First-principles data

With PBEsol ΔSCF on r2SCAN+rVV10 geometries, we obtain for a Ti atom (in Cl3Ti; bonded to 3 Cl, and to 2 O of the surface) of the adsorbed product of the step TiCl4 → TiCl3* + Cl* on W(110)-(2×1) with 0.5 ML of O in threefold hollow sites (0.88 nm⁻² coverage) (remark: not checked against measurements; the product may have lower forms; less sure for a transition metal in a compound) a XPS chemical shift of Ti 2p3/2 vs. Ti bonded to 4 Cl in TiCl4(g) (adsorbate-free surface work function added) of -3.98 eV.